Relaxed structures from a DFT study of Hf on Ge's site at the 90° Shockley partial in Ge (Fd-3m)

They can include metastable forms and reference structures, such as a clean host or a free molecule. Learned potentials proposed many of the starting structures, and made any amorphous part.

The defect in the dipole's cell (Ge575Hf), relaxed in r2SCAN:
576
Lattice="19.6782 -19.7375 0.0104 21.9969 19.7375 -0.0297 0 0 16.0607" pbc="T T T"
Ge 20.508 -16.854 0.014
Ge 22.788 -16.013 0.013
Ge 15.735 -13.568 0.011
Ge 22.697 -13.555 0.009
Ge 18.052 -12.738 0.013
Ge 24.975 -12.685 0.007
Ge 11.005 -10.306 0.014
Ge 18.016 -10.272 0.01
Ge 24.948 -10.244 0.004
Ge 20.338 -9.453 0.008
Ge 20.361 -6.992 0.011
Ge 27.266 -6.982 -0.002
Ge 15.723 -6.16 0.002
Ge 22.683 -6.169 0.009
Ge 29.589 -6.212 0.033
Ge 8.613 -6.146 0.007
Ge 36.385 -3.8 0.01
Ge 15.82 -3.688 0.003
Ge 22.736 -3.709 0.032
Ge 3.838 -2.875 0.018
Ge 18.192 -2.88 0.002
Ge 25.046 -2.874 0.045
Ge 18.514 -0.428 0.009
Ge 1.134 0.417 0.03
Ge 20.849 0.416 -0.012
Ge 35.529 2.815 0.005
Ge 7.675 2.93 -0.007
Ge 21.15 2.868 -0.001
Ge 14.354 3.03 0.013
Ge 30.624 3.555 0.027
Ge 23.499 3.696 -0.004
Ge 37.831 3.704 -0.006
Ge 16.659 3.768 0.001
Ge 30.651 6.066 0.007
Ge 16.721 6.203 0.004
Ge 23.61 6.157 -0.004
Ge 32.997 6.922 -0.013
Ge 19.028 7.006 -0.003
Ge 25.954 6.963 -0.006
Ge 25.986 9.434 -0.007
Ge 19.052 9.454 -0.001
Ge 14.464 10.252 0.025
Ge 21.356 10.279 -0.009
Ge 28.318 10.252 0.006
Ge 21.325 12.736 -0.01
Ge 28.293 12.733 -0.007
Ge 16.735 13.504 -0.012
Ge 23.629 13.562 -0.013
Ge 23.535 16.024 -0.015
Ge 18.943 16.837 0
Ge 3.501 -0.411 0.08
Ge 7.952 0.459 0.07
Ge 14.448 12.68 0.065
Ge 29.623 -3.777 0.184
Ge 31.927 -2.987 0.157
Ge 13.92 0.652 0.273
Ge 32.487 -0.653 0.697
Ge 11.601 0.66 1.303
Ge 34.803 -0.637 1.725
Ge 11.04 3.014 1.838
Ge 12.193 -6.083 1.942
Ge 12.224 -3.575 1.873
Ge 24.325 0.407 1.946
Ge 8.716 7.075 1.937
Ge 17.051 -16.855 2.021
Ge 19.344 -16.014 2.023
Ge 19.235 -13.557 2.017
Ge 26.125 -13.521 1.999
Ge 14.504 -12.799 2.017
Ge 21.537 -12.73 2.015
Ge 14.498 -10.302 2.01
Ge 21.5 -10.273 2.012
Ge 28.376 -10.242 1.982
Ge 16.835 -9.466 2.02
Ge 30.695 -9.502 2.007
Ge 9.837 -9.444 2.023
Ge 23.803 -9.438 2.013
Ge 30.69 -7.09 2.022
Ge 16.864 -6.985 2.023
Ge 23.825 -6.987 2.014
Ge 9.842 -6.931 2.01
Ge 19.206 -6.173 2.02
Ge 26.137 -6.173 2.007
Ge 5.044 -3.689 2.03
Ge 19.29 -3.704 2.031
Ge 26.217 -3.721 2.015
Ge 35.237 -3.024 2.012
Ge 21.628 -2.873 2.029
Ge 7.362 -2.823 2.041
Ge 14.663 -2.81 1.985
Ge 28.806 -0.46 1.979
Ge 21.95 -0.422 1.994
Ge 17.485 0.425 2.037
Ge 39.374 0.419 1.986
Ge 4.267 2.89 2.014
Ge 17.715 2.881 2.013
Ge 24.653 2.857 1.994
Ge 34.175 3.524 2
Ge 27.054 3.623 1.976
Ge 20.038 3.705 2.008
Ge 6.51 3.775 1.979
Ge 13.268 3.914 1.99
Ge 34.159 6.046 1.992
Ge 27.131 6.11 1.987
Ge 20.146 6.162 2.004
Ge 13.294 6.322 1.999
Ge 29.493 6.905 2.032
Ge 15.61 7.034 2.013
Ge 22.467 6.991 2.001
Ge 29.509 9.414 2.01
Ge 15.617 9.459 2.026
Ge 22.504 9.453 2.001
Ge 17.91 10.277 2.008
Ge 24.827 10.273 1.998
Ge 17.878 12.72 2.008
Ge 24.803 12.742 1.997
Ge 20.166 13.552 2.001
Ge 27.122 13.578 2
Ge 20.085 16.003 2.003
Ge 22.357 16.847 1.998
Ge 22.025 19.308 2.001
Ge 32.977 -6.289 2.105
Ge 28.529 -2.908 2.125
Ge 15.169 -0.377 2.085
Ge 4.674 0.438 2.087
Ge 31.713 2.753 2.112
Ge 32.969 -3.866 2.161
Ge 7.089 -0.35 2.195
Ge 31.101 0.348 2.424
Ge 11.737 -0.348 3.607
Ge 35.767 0.348 3.828
Ge 11.127 -2.76 3.909
Ge 38.183 -0.441 3.934
Ge 27.652 0.39 3.942
Ge 9.886 3.862 3.861
Ge 9.872 6.285 3.922
Ge 20.517 -16.849 4.03
Ge 22.795 -16.007 4.031
Ge 15.727 -13.586 4.02
Ge 22.691 -13.556 4.023
Ge 18.047 -12.751 4.023
Ge 24.978 -12.724 4.017
Ge 11.004 -10.309 4.027
Ge 18.017 -10.284 4.021
Ge 24.937 -10.281 4.016
Ge 20.339 -9.461 4.02
Ge 27.231 -9.464 4
Ge 13.331 -9.432 4.008
Ge 20.366 -6.999 4.02
Ge 27.229 -7.038 4.013
Ge 13.343 -6.926 3.985
Ge 29.544 -6.32 4.02
Ge 22.685 -6.168 4.019
Ge 8.683 -6.058 4.029
Ge 15.702 -6.13 4.027
Ge 29.577 -3.92 4.043
Ge 36.35 -3.777 4.043
Ge 22.778 -3.711 4.015
Ge 15.76 -3.646 4.035
Ge 8.671 -3.533 4.023
Ge 3.819 -2.886 4.03
Ge 18.144 -2.86 4.03
Ge 25.102 -2.888 4.012
Ge 3.482 -0.423 4.035
Ge 25.34 -0.431 3.988
Ge 1.156 0.426 4.009
Ge 20.86 0.42 4.035
Ge 28.16 2.814 4.033
Ge 35.491 2.819 3.98
Ge 14.286 2.927 3.982
Ge 21.159 2.873 4.013
Ge 7.621 3.022 4.014
Ge 16.604 3.712 4.017
Ge 23.51 3.7 4.001
Ge 37.812 3.683 3.988
Ge 16.699 6.163 4.019
Ge 23.622 6.165 4.003
Ge 32.998 6.918 4.01
Ge 19.009 6.98 4.011
Ge 25.971 6.968 3.996
Ge 12.162 7.071 4.015
Ge 19.043 9.431 4.01
Ge 12.159 9.485 4.024
Ge 26.006 9.45 3.999
Ge 14.471 10.241 4.041
Ge 21.347 10.265 4.01
Ge 28.344 10.286 4.009
Ge 21.318 12.722 4.007
Ge 28.341 12.786 4.002
Ge 16.729 13.518 4.024
Ge 23.62 13.548 4.004
Ge 23.53 16.007 3.998
Ge 18.917 16.845 3.997
Ge 18.487 -0.409 4.087
Ge 14.028 0.46 4.064
Ge 30.609 3.567 4.147
Ge 30.645 6.072 4.078
Ge 14.459 12.662 4.076
Ge 31.805 -3.014 4.181
Ge 8.051 0.633 4.301
Ge 31.236 -0.663 4.723
Ge 10.359 0.649 5.345
Ge 28.912 -0.647 5.743
Ge 39.358 0.41 5.939
Ge 10.92 2.993 5.873
Ge 17.022 -16.865 6.031
Ge 19.324 -16.028 6.035
Ge 19.224 -13.567 6.034
Ge 26.123 -13.505 6.04
Ge 14.552 -12.746 6.027
Ge 21.528 -12.741 6.033
Ge 14.523 -10.267 6.014
Ge 21.489 -10.284 6.031
Ge 28.384 -10.252 6.005
Ge 23.793 -9.457 6.023
Ge 30.689 -9.468 6.038
Ge 9.836 -9.448 6.036
Ge 16.855 -9.449 6.026
Ge 30.685 -7.054 6.047
Ge 16.88 -6.979 6.022
Ge 23.808 -7.01 6.026
Ge 9.842 -6.941 6.034
Ge 19.22 -6.169 6.024
Ge 26.115 -6.209 6.02
Ge 12.187 -6.091 6.01
Ge 26.163 -3.774 6.019
Ge 5.026 -3.712 6.029
Ge 19.305 -3.707 6.015
Ge 12.212 -3.585 5.986
Ge 28.467 -3.021 5.962
Ge 21.641 -2.871 6.006
Ge 35.186 -2.927 6.024
Ge 7.323 -2.821 6.021
Ge 34.9 -0.46 5.95
Ge 21.972 -0.422 6.032
Ge 24.308 0.426 6.013
Ge 4.273 2.902 6.028
Ge 17.701 2.875 6.029
Ge 24.63 2.876 6.018
Ge 20.034 3.697 6.02
Ge 27.005 3.681 6.02
Ge 34.316 3.658 6.024
Ge 6.521 3.798 6.043
Ge 13.228 3.76 6.005
Ge 34.23 6.135 6.013
Ge 13.261 6.208 6.02
Ge 20.144 6.158 6.02
Ge 27.11 6.15 6.02
Ge 15.576 6.986 6.027
Ge 22.47 6.979 6.015
Ge 8.731 7.054 5.958
Ge 15.601 9.422 6.041
Ge 22.504 9.441 6.015
Ge 29.499 9.444 6.028
Ge 17.902 10.243 6.018
Ge 24.828 10.257 6.012
Ge 17.882 12.685 6.014
Ge 24.798 12.726 6.009
Ge 20.161 13.552 6.01
Ge 27.114 13.557 6.01
Ge 20.09 16.01 5.997
Ge 22.365 16.852 6
Ge 22.047 19.318 5.979
Ge 32.983 -6.275 6.085
Ge 32.968 -3.853 6.135
Ge 14.618 -2.808 6.071
Ge 6.806 -0.381 6.13
Ge 4.504 0.435 6.067
Ge 17.313 0.432 6.098
Ge 31.994 2.788 6.135
Ge 29.465 6.955 6.051
Ge 14.885 -0.338 6.204
Ge 32.619 0.375 6.433
Ge 10.229 -0.383 7.622
Ge 29.628 -3.774 7.938
Ge 10.848 -2.798 7.918
Ge 27.939 0.33 7.85
Ge 36.048 0.378 7.921
Ge 9.889 3.858 7.914
Ge 20.508 -16.854 8.045
Ge 22.788 -16.013 8.043
Ge 15.736 -13.567 8.042
Ge 22.697 -13.555 8.04
Ge 18.053 -12.737 8.044
Ge 24.975 -12.685 8.038
Ge 11.006 -10.303 8.045
Ge 18.018 -10.27 8.04
Ge 24.948 -10.244 8.035
Ge 13.342 -9.457 8.024
Ge 20.339 -9.451 8.038
Ge 27.25 -9.422 8.012
Ge 13.372 -6.967 8.001
Ge 20.363 -6.99 8.037
Ge 27.269 -6.983 8.028
Ge 15.724 -6.158 8.033
Ge 22.686 -6.166 8.033
Ge 29.589 -6.209 8.049
Ge 8.613 -6.146 8.04
Ge 36.382 -3.802 7.979
Ge 8.53 -3.667 8.03
Ge 15.821 -3.687 8.034
Ge 22.74 -3.705 8.01
Ge 18.192 -2.879 8.033
Ge 25.048 -2.869 7.981
Ge 18.515 -0.427 8.041
Ge 25.504 -0.437 7.955
Ge 38.354 -0.438 7.981
Ge 20.851 0.416 8.022
Ge 28.208 2.799 7.982
Ge 35.531 2.815 8.031
Ge 7.675 2.929 8.027
Ge 21.15 2.868 8.032
Ge 23.498 3.697 8.031
Ge 37.832 3.705 8.025
Ge 16.659 3.769 8.035
Ge 30.651 6.075 8.041
Ge 16.722 6.204 8.038
Ge 23.61 6.158 8.029
Ge 9.863 6.282 7.972
Ge 32.998 6.927 8.018
Ge 19.028 7.006 8.029
Ge 25.954 6.964 8.033
Ge 12.156 7.074 8.024
Ge 25.986 9.435 8.028
Ge 12.146 9.504 8.047
Ge 19.052 9.453 8.031
Ge 14.465 10.243 8.047
Ge 21.357 10.279 8.022
Ge 28.318 10.253 8.039
Ge 21.325 12.736 8.019
Ge 28.293 12.733 8.025
Ge 16.734 13.501 8.01
Ge 23.629 13.561 8.017
Ge 23.535 16.023 8.016
Ge 18.941 16.835 7.997
Ge 3.839 -2.876 8.051
Ge 3.5 -0.411 8.113
Ge 1.133 0.416 8.061
Ge 7.951 0.458 8.103
Ge 14.355 3.03 8.05
Ge 30.622 3.57 8.067
Ge 14.45 12.668 8.072
Ge 31.933 -3 8.178
Ge 13.92 0.652 8.308
Ge 32.495 -0.664 8.708
Ge 11.601 0.659 9.337
Ge 34.807 -0.639 9.749
Ge 28.406 -3.046 9.84
Ge 12.228 -3.576 9.906
Ge 11.041 3.013 9.873
Ge 19.235 -13.558 10.049
Ge 26.13 -13.507 10.032
Ge 14.504 -12.8 10.047
Ge 21.537 -12.73 10.046
Ge 14.499 -10.302 10.04
Ge 21.499 -10.276 10.043
Ge 28.381 -10.211 10.025
Ge 16.836 -9.465 10.049
Ge 23.8 -9.44 10.043
Ge 23.82 -6.994 10.041
Ge 9.843 -6.932 10.042
Ge 19.211 -6.172 10.048
Ge 26.128 -6.186 10.041
Ge 12.194 -6.084 9.974
Ge 26.105 -3.743 9.972
Ge 35.31 -3.014 10.001
Ge 21.658 -2.879 10.04
Ge 14.669 -2.813 10.019
Ge 28.797 -0.536 9.968
Ge 21.961 -0.426 10.023
Ge 24.337 0.398 9.973
Ge 39.373 0.417 10.016
Ge 4.27 2.896 10.045
Ge 17.716 2.881 10.046
Ge 24.657 2.851 10.024
Ge 34.174 3.519 10.028
Ge 27.055 3.623 10.02
Ge 20.039 3.704 10.041
Ge 6.512 3.785 10.011
Ge 13.268 3.913 10.03
Ge 34.16 6.043 10.021
Ge 27.131 6.109 10.028
Ge 20.147 6.161 10.037
Ge 13.295 6.321 10.046
Ge 15.609 7.039 10.046
Ge 22.467 6.991 10.035
Ge 8.719 7.099 9.974
Ge 29.508 9.415 10.043
Ge 22.503 9.453 10.034
Ge 17.909 10.279 10.038
Ge 24.826 10.274 10.032
Ge 17.876 12.722 10.035
Ge 24.802 12.742 10.03
Ge 20.163 13.553 10.028
Ge 27.12 13.578 10.032
Ge 20.07 16.004 10.019
Ge 22.345 16.847 10.022
Ge 22.024 19.31 10.033
Ge 17.051 -16.857 10.051
Ge 19.344 -16.014 10.054
Ge 9.838 -9.444 10.055
Ge 30.674 -9.396 10.06
Ge 16.867 -6.984 10.052
Ge 30.632 -6.952 10.136
Ge 32.978 -6.328 10.112
Ge 33.089 -3.921 10.099
Ge 5.04 -3.689 10.064
Ge 19.311 -3.705 10.053
Ge 7.359 -2.823 10.074
Ge 15.171 -0.38 10.116
Ge 4.675 0.442 10.118
Ge 17.486 0.425 10.07
Ge 31.715 2.732 10.138
Ge 29.492 6.908 10.065
Ge 15.614 9.465 10.058
Ge 7.088 -0.35 10.227
Ge 31.092 0.309 10.436
Ge 11.738 -0.351 11.638
Ge 11.127 -2.761 11.94
Ge 35.764 0.341 11.857
Ge 9.886 3.87 11.893
Ge 15.726 -13.589 12.05
Ge 24.995 -12.687 12.047
Ge 24.97 -10.231 12.047
Ge 13.331 -9.434 12.039
Ge 27.263 -9.361 12.03
Ge 20.367 -7.001 12.05
Ge 13.346 -6.928 12.016
Ge 27.34 -6.907 12.044
Ge 22.687 -6.172 12.049
Ge 22.787 -3.715 12.045
Ge 25.112 -2.893 12.037
Ge 25.352 -0.444 12.019
Ge 38.182 -0.444 11.965
Ge 27.684 0.327 11.961
Ge 1.157 0.431 12.04
Ge 35.491 2.812 12.007
Ge 14.29 2.918 12.012
Ge 21.163 2.868 12.044
Ge 7.623 3.028 12.044
Ge 16.605 3.714 12.048
Ge 23.513 3.692 12.032
Ge 37.811 3.679 12.018
Ge 23.623 6.16 12.035
Ge 9.872 6.295 11.953
Ge 32.998 6.912 12.04
Ge 19.01 6.983 12.042
Ge 25.97 6.967 12.031
Ge 12.155 7.103 12.046
Ge 19.041 9.435 12.041
Ge 26.005 9.45 12.033
Ge 21.344 10.268 12.041
Ge 28.343 10.286 12.041
Ge 21.314 12.726 12.038
Ge 28.341 12.786 12.034
Ge 23.616 13.551 12.034
Ge 23.515 16.009 12.028
Ge 18.92 16.843 12.027
Ge 20.523 -16.841 12.06
Ge 22.802 -15.992 12.061
Ge 22.706 -13.537 12.053
Ge 18.046 -12.753 12.053
Ge 11.005 -10.313 12.057
Ge 18.017 -10.286 12.051
Ge 20.338 -9.462 12.05
Ge 8.683 -6.058 12.06
Ge 15.706 -6.132 12.057
Ge 29.566 -5.807 12.069
Ge 36.357 -3.78 12.07
Ge 15.777 -3.648 12.065
Ge 8.671 -3.534 12.053
Hf 29.559 -3.045 12.105
Ge 3.809 -2.885 12.061
Ge 18.169 -2.865 12.06
Ge 3.482 -0.419 12.066
Ge 18.493 -0.412 12.117
Ge 20.867 0.413 12.064
Ge 14.03 0.455 12.094
Ge 28.173 2.775 12.062
Ge 30.646 6.062 12.106
Ge 16.699 6.167 12.05
Ge 12.143 9.527 12.053
Ge 14.467 10.25 12.073
Ge 14.456 12.67 12.108
Ge 16.729 13.517 12.053
Ge 32.066 -3.205 12.187
Ge 30.61 3.553 12.168
Ge 8.051 0.638 12.33
Ge 31.282 -0.758 12.709
Ge 10.36 0.65 13.372
Ge 28.913 -0.74 13.79
Ge 10.921 2.994 13.899
Ge 14.521 -10.272 14.044
Ge 28.391 -10.219 14.022
Ge 30.674 -9.37 14.047
Ge 30.641 -6.924 14.007
Ge 26.104 -6.223 14.044
Ge 12.188 -6.093 14.039
Ge 12.215 -3.587 14.014
Ge 7.32 -2.819 14.049
Ge 34.898 -0.462 13.984
Ge 24.312 0.413 14.041
Ge 39.356 0.407 13.971
Ge 24.634 2.865 14.049
Ge 20.035 3.696 14.048
Ge 27.012 3.659 14.042
Ge 13.229 3.759 14.026
Ge 27.113 6.135 14.048
Ge 34.226 6.123 14.043
Ge 13.263 6.208 14.033
Ge 20.144 6.158 14.049
Ge 22.469 6.979 14.044
Ge 8.735 7.08 13.983
Ge 22.503 9.442 14.044
Ge 17.9 10.247 14.05
Ge 24.825 10.26 14.042
Ge 17.879 12.689 14.047
Ge 24.796 12.728 14.038
Ge 20.159 13.554 14.044
Ge 27.112 13.558 14.04
Ge 20.076 16.012 14.04
Ge 22.354 16.853 14.036
Ge 22.046 19.32 14.01
Ge 17.021 -16.867 14.061
Ge 19.323 -16.029 14.065
Ge 19.224 -13.569 14.064
Ge 26.129 -13.49 14.067
Ge 14.548 -12.752 14.057
Ge 21.528 -12.742 14.062
Ge 21.487 -10.288 14.061
Ge 9.836 -9.452 14.065
Ge 16.853 -9.452 14.056
Ge 23.789 -9.46 14.054
Ge 16.881 -6.981 14.054
Ge 23.8 -7.019 14.059
Ge 9.842 -6.943 14.063
Ge 32.983 -6.285 14.133
Ge 19.223 -6.171 14.056
Ge 26.042 -3.795 14.112
Ge 5.022 -3.711 14.056
Ge 19.325 -3.709 14.054
Ge 21.67 -2.879 14.054
Ge 35.264 -2.912 14.092
Ge 14.624 -2.812 14.098
Ge 21.976 -0.428 14.064
Ge 4.505 0.44 14.097
Ge 17.315 0.43 14.126
Ge 31.988 2.763 14.15
Ge 4.276 2.91 14.058
Ge 17.703 2.874 14.058
Ge 34.312 3.642 14.053
Ge 6.524 3.81 14.072
Ge 29.466 6.947 14.079
Ge 15.575 6.994 14.058
Ge 15.597 9.432 14.074
Ge 29.499 9.439 14.057
Ge 33.08 -3.869 14.25
Ge 6.807 -0.379 14.158
Ge 14.887 -0.342 14.233
Ge 28.351 -3.207 14.302
Ge 32.595 0.339 14.46
Ge 10.228 -0.382 15.649
Ge 10.848 -2.798 15.944
Ge 27.93 0.282 15.89
Ge 9.889 3.859 15.938
Ge 27.25 -9.421 16.039
Ge 13.371 -6.969 16.031
Ge 25.487 -0.448 15.996
Ge 38.35 -0.437 16.016
Ge 36.043 0.379 15.955
Ge 28.213 2.768 16.001
Ge 9.864 6.284 15.991
Ge 12.158 7.073 16.026
Ge 12.148 9.502 16.025
Ge 13.34 -9.46 16.054
Ge 8.53 -3.667 16.056
